DFT results

formula; symmetry; case; method; remark; result
isolated slab with 8 metal-atom layers built from bulk ferroelectric Pca21 Hf0.5Zr0.5O2 in the (011) orientation; -; Ps along c, interleaved Hf and Zr atomic layers, each surface carrying 2 H2O and the positive one donating 1 H⁺ to the negative one, counts per 37 Å² cell; one-shot HSE06 on r²SCAN+rVV10 orbitals and geometries; "this method missed its lab check; sensitive to the arrangement of H; the k-mesh can miss a band edge"; "ionization energy from the bulk VBM at the positive polar surface 8.22 eV; bulk-referenced IP on the negative side of the polarization 6.85 eV"
wurtzite GaN; P63mc; Si on Ga's site next to a vacancy of Ga, charge +1, spin 3/2, about C1 symmetry, nucleus: Si with 4 N at 1.71 to 1.81 Å, part of the defect, 5.15 Å from the atom with the most spin; HSE; "a state with opposed spins is lower; the ground state is unsure; the isotropic part lacks core polarization"; "²⁹Si A-tensor principal component of least magnitude 0.98 MHz; ²⁹Si A-tensor principal component of second-largest magnitude 1.28 MHz; largest-magnitude principal component of A(²⁹Si) 1.34 MHz"
elementary step RuI2* + * → RuI* + I* on Ru(0001); -; -; optB88-vdW//rev-vdW-DF2; "this method puts whole depositions too far uphill; a pose with a barely broken bond is lower"; reaction energy relative to isolated adsorbed species, without coadsorbate interactions -0.06 eV
the aqueous cleavage of the Si-Si bond of SiH2(SiH3)-SiH3 (a cluster model of silicon) by F⁻; -; 1 further explicit water, etchant at 1 mol/L, associative path; r²SCAN-D4/SMD//B3LYP-D4; "this method missed its lab check; with so few waters the separated reactants lie too high, so the etchant seems too reactive"; "relative Gibbs energy of the pre-reactive complex (25 °C, separated reactants as zero) 17.4 kJ/mol; free energy of the Si–F bond-forming transition state TS1 relative to the isolated reactants at 25 °C 23.2 kJ/mol; ΔG of the first intermediate (adduct) vs. separated reactants at 25 °C 11.6 kJ/mol; ΔG(TS2, Si–Si cleavage) vs. separated reactants at 25 °C 60.7 kJ/mol; free energy of intermediate 2, with the bond cleaved and a new group on the centre, relative to the isolated reactants at 25 °C 54.6 kJ/mol; relative Gibbs energy of IM3 at 25 °C (bond broken, new group bound to the center, separated reactants = 0) 56.8 kJ/mol"